First-principles data

1. InGa3Al8P12 (P1): B3LYP mean atomic volume 21.5 Å³/atom